Crystal, Theory, Valence band lineup (film measured from the substrate) [eV], Conduction band lineup (film measured from the substrate) [eV]
I4/mmm Ba2HfS4(001) on Fm-3m BaS(100), r2SCAN+rVV10 with HSE06 band edges, 0.151, -1.29
"As2Te3 (100) [C2/m] grown on Si (111) [Fd-3m], coincidence cell 3", r2SCAN+rVV10 with HSE06 band edges, 0.156, -0.294
SnSe (100) [Pnma] grown on MoTe2 (0001) [P6_3/mmc], r2SCAN+rVV10 with HSE06 band edges, 0.394, 0.168
Bi2O3 (10-1) [P2_1/c] grown on Ag2ZnSnS4 (001) [I-42m], r2SCAN+rVV10 with HSE06 band edges, -0.751, 0.984
"CdGeAs2 (110) [I-42d] grown on BaS3 (100) [P-42_1m], coincidence cell 2", r2SCAN+rVV10 with HSE06 band edges, 0.962, -1.04
Ga4GeO8 (001) [C2/m] grown on MoTe2 (0001) [P6_3/mmc], r2SCAN+rVV10 with HSE06 band edges, -3.45, -0.414
P4/nmm BiOCl(001) on F-43m InP(100), r2SCAN+rVV10 with HSE06 band edges, -3.36, -1.38
R-3m RbLaO2(10-14) on F-43m GaP(110), r2SCAN+rVV10 with HSE06 band edges, -0.690, 1.84
"P-62m CaAgP(10-10) on F-43m InP(111)A, fit 2", r2SCAN+rVV10 with HSE06 band edges, 1.11, -0.127
InGaP2 (001) [P-4m2] [zincblende (100)] grown on CuScO2 (11-20) [P6_3/mmc], r2SCAN+rVV10 with HSE06 band edges, 1.18, -0.692
MoTe2 (0001) [P6_3/mmc] grown on NbO2 (100) [I4_1/a], r2SCAN+rVV10 with HSE06 band edges, 0.223, -0.0859
B6As (0001) [R-3m] grown on Ag2SeO4 (001) [Fddd], r2SCAN+rVV10 with HSE06 band edges, 0.274, 1.63
Cu2HgSiTe4 (001) [I-42m] grown on InP (110) [F-43m], r2SCAN+rVV10 with HSE06 band edges, 0.818, 0.130
CdS (100) [F-43m] grown on Sr3Sn2O7 (100) [Cmcm], r2SCAN+rVV10 with HSE06 band edges, 0.868, -1.15
CdS (10-10) [P6_3mc] grown on AgInTe2 (001) [I-42d], r2SCAN+rVV10 with HSE06 band edges, -1.26, 0.132
InAs (110) [F-43m] grown on MgSc2S4 (110) [Fd-3m], r2SCAN+rVV10 with HSE06 band edges, 1.17, -1.14
NaCl (100) [Fm-3m] grown on K2HgO2 (001) [I4/mmm], r2SCAN+rVV10 with HSE06 band edges, -1.66, 1.74
R-3c LaAlO3(11-20) on Pnma Na2S5(011), r2SCAN+rVV10 with HSE06 band edges, -1.81, 0.654
HgI2 (001) [P4_2/nmc] grown on HfO2 (001) [P4_2/nmc], r2SCAN+rVV10 with HSE06 band edges, 2.60, -1.93
"BiOI (001) [P4/nmm] grown on SrTiO3 (100) [Pm-3m], coincidence cell 2", r2SCAN+rVV10 with HSE06 band edges, 0.229, -1.10
SrO (100) [Fm-3m] grown on ScNbO4 (110) [P2/c], r2SCAN+rVV10 with HSE06 band edges, 2.13, 1.77
Sb2Se3 (100) [Pnma] grown on InGaP2 (100) [P-4m2] [zincblende (110)], r2SCAN+rVV10 with HSE06 band edges, -0.368, -0.808
InSe (0001) [P6_3/mmc] grown on Fe3Al2Si3 (001) [P-1], r2SCAN+rVV10 with HSE06 band edges, -0.677, -0.560
BAs (111)B [F-43m] grown on WSe2 (0001) [P6_3/mmc], r2SCAN+rVV10 with HSE06 band edges, 0.213, 0.552
BaNiO3 (11-20) [P6_3/mmc] grown on NaMgAs (001) [P4/nmm], r2SCAN+rVV10 with HSE06 band edges, -2.55, -1.11
CuCrO2 (11-20) [R-3m] grown on BeO (10-10) [P6_3mc], r2SCAN+rVV10 with HSE06 band edges, 2.97, -3.36
R-3m NaRhO2(10-14) on I-42d CdGeAs2(101), r2SCAN+rVV10 with HSE06 band edges, -0.963, 1.83
"Pbca HfO2(011) on P3221 SiO2(10-10), fit 2", r2SCAN+rVV10 with HSE06 band edges, 0.462, -1.39
"Pca21 ZrO2(110) on I-42d CuGaS2(110), fit 2", r2SCAN+rVV10 with HSE06 band edges, -2.91, 0.411
InAs (110) [F-43m] grown on SrNb2O6 (010) [P2_1/c], r2SCAN+rVV10 with HSE06 band edges, 3.18, -1.04
MnS (100) [Fm-3m] grown on ZrO2 (110) [Fm-3m], r2SCAN+rVV10 with HSE06 band edges, 2.50, 0.321
SrF2 (111) [Fm-3m] grown on Rb2PtS2 (011) [Immm], r2SCAN+rVV10 with HSE06 band edges, -5.55, 1.11